Calculated properties

Ga silicate Ga-O scission by H2O2(aq) (cluster model Ga(OH)2(H2O)-OSi(OH)3, no O-O scission), with 3 extra explicit water molecules and 1 M etchant, route where the new group first attaches to the metal
functional: ωB97M-V/SMD//B3LYP-D4
remark: this method missed its lab check; includes the metal's uptake of water; the metal may hold too few waters; forms with a further bridge, which can be much lower, were left out
ΔEel of INT3 relative to the separated reactants, bond intact and a new non-water group on the metal: -55.7 kJ mol⁻¹
ΔE_elec of TS4 (Ga–O cleavage) vs. separated reactants: -42.1 kJ mol⁻¹
electronic energy of the product complex relative to the isolated reactants: -51.4 kJ mol⁻¹

hydroxylated α-cristobalite SiO2(101) (single silanols, 4.9 OH/nm²), O atom (in C4H13N2OV; bonded to H and V; accepting 2 H bonds from O) of the adsorbed product of the step O-V(NMe2)3* + H2O → O-V(NMe2)2(OH)* + HNMe2 (earlier: V(NMe2)4 binds at O-H and loses NMe2 as HNMe2), coverage 0.61 × 10¹⁴ cm⁻²
functional: r2SCAN ΔSCF on r2SCAN+rVV10 geometries
remark: not checked against measurements; the product may have lower forms
ΔBE(O 1s) vs. gas-phase H2O (reference O bonded to 2 H): -2.08 eV
O 1s CLS in the initial-state approximation, relative to O bonded to 2 H in an isolated H2O molecule: 0.81 eV
final-state contribution to the O 1s core-level shift relative to O bonded to 2 H in gas-phase H2O: -2.89 eV

gaseous Cu(NEt2), name: (diethylamido)copper
functional: binary-encounter-Bethe (BEB) theory on G0W0 levels//ωB97X-D3(BJ)
remark: not checked against measurements
50 eV total electron ionisation (EI) cross-section: 17.9 Å²
70 eV total electron ionisation (EI) cross-section: 19.1 Å²
100 eV total electron ionisation (EI) cross-section: 18.9 Å²
200 eV total electron ionisation (EI) cross-section: 15.8 Å²
500 eV total electron ionisation (EI) cross-section: 9.86 Å²
1000 eV total electron ionisation (EI) cross-section: 6.18 Å²

a-GaZnO (Ga:Zn = 2:1), O atom (neighbours Ga at 1.86 Å (which has 4 O), Ga at 1.98 Å (5 O), Ga at 2.00 Å (4 O), Ga at 2.14 Å (4 O); 3.1 Å from the defect) at an O vacancy (charge +1; the missing O was bonded to 2 Ga and 1 Zn; nearest metals Ga at 1.7 Å, Zn at 2.3 Å, Ga at 3.1 Å, Ga at 3.3 Å and Ga at 3.4 Å)
functional: HSE06 on r2SCAN geometries
remark: not checked against measurements; a learned potential made the glass; it may ionize in a larger cell; this form is never the stable one in HSE06
isotropic hyperfine interaction constant of the ¹⁷O nucleus: -73.0 MHz
smallest-magnitude principal value of the ¹⁷O hyperfine tensor: -64.1 MHz
intermediate-magnitude principal value of the ¹⁷O hyperfine tensor: -64.2 MHz
¹⁷O HFC tensor principal value of greatest magnitude: -90.7 MHz

amorphous multicomponent oxide with In, Ga and Zn cations in a mole ratio of 2:1:2, O atom (neighbours Zn at 1.97 Å (which has 4 O), Zn at 2.09 Å (5 O), In at 2.10 Å (5 O), In at 2.18 Å (6 O)), pristine, quenched model 7
functional: r2SCAN ΔSCF
remark: not checked against measurements; a learned potential made the glass
core-electron binding energy shift ΔCEBE of O 1s from the O mean in the defect-free film: -0.44 eV

monoclinic HfO2, Si-W pair (Si_Hf–W_Hf), charge +1, C1 symmetry, local vibrational mode: the highest of 2, mainly a stretch of O-Si
functional: DFT-r2SCAN
remark: its lab check passed, but had no case like this
Δω_harm (²⁸Si→³⁰Si at defect Si): -5.7 cm⁻¹
harmonic isotopic shift on replacing ¹⁶O with ¹⁸O at a site 1.64 Å from the defect's Si: -38.3 cm⁻¹

unfunctionalized (10-10) face of ZnO in the wurtzite structure, surface O atom (bonded to 2 Zn, and to Mo of the adsorbate; 0.1 Å above the adsorbate-free surface's top heavy atom; one of 2 alike) beside reacted MoO2Cl2 (split into ClMoO2 (on O and Zn) and Cl (on Zn)), coverage 0.75 × 10¹⁴ cm⁻²
functional: PBEsol ΔSCF on r2SCAN+rVV10 geometries
remark: its lab check passed, but had no case like this; other products may be lower
O 1s binding energy (referenced to the vacuum level of the adsorbate-free surface, calibrated to one measured line): 535.49 eV
O 1s core-level shift with respect to the substrate line: -0.13 eV

Si self-diffusion along the Σ3 (111)[1-10] symmetric tilt grain boundary in diamond-cubic Si, q = 0 e
functional: DFT-r2SCAN
remark: not checked against measurements
v_Si migration energy, [1-10] direction: 0.40 eV
v_Si migration energy, [11-2] direction: 0.40 eV